p(2×2)-O/Ir(111) (0.25 ML, fcc hollow), surface Ir atom (bonded to 9 Ir, and to Cl of the adsorbate; 1.2 Å below the adsorbate-free surface's top heavy atom) beside intact adsorbed AlCl3, adsorption density 0.98 nm⁻² | r2SCAN+rVV10 | shortest bond length Ir-Ir 2.71 Å | longest bond length Ir-Ir 2.74 Å | bond length Ir-Cl (to the adsorbate) 2.44 Å